DFT results

At the DFT-PBEsol level, the band of the Si-O stretch of OH bonded to Si (mixed with the bend of OH bonded to Si; motion of the slab's own bonds; 7 modes per cell) at the reacting site before the step O-SiMe3* + WF6 → O-WF5* + SiMe3F (earlier: SiMe3(NMe2) binds at O-H and loses NMe2 as HNMe2) on α-cristobalite SiO2(101) with 4.9 single silanols per nm² (1.6 nm² cell) shows a d_avg of the bonds involved in the stretching mode of 1.641 Å.

At the DFT-PBEsol level, the band of the antisymmetric W-O stretch of O bonded to Ga and W (mixed with the Ga-O stretch of O bonded to Ga and W; one mode per cell) at the reacting site after the step O-H* + O-WF5* → (O)2WF4* + HF (earlier: WF6 binds at O-H and loses F as HF) on a-InGaZnO4 (6.9 OH/nm²) (1.2 nm² cell) (remark: one small patch, and a learned potential made the glass; the product may have lower forms) shows a d_avg of the bonds involved in the stretching mode of 1.820 Å.

At the r2SCAN+rVV10 level, the band of the Si-H stretch of SiH bonded to Ge and two Si (one mode per cell) beside the reacting site before the step SiH2Cl2(g) → SiHCl2* + H* (at two bonded surface atoms (bare Ge and bare Ge)) on otherwise H-covered Si(110) (1.3 nm² cell) shows a d_avg of the bonds involved in the stretching mode of 1.497 Å and a Cartesian spring constant between the bonded atoms along the internuclear axis of 15.6 eV/Å².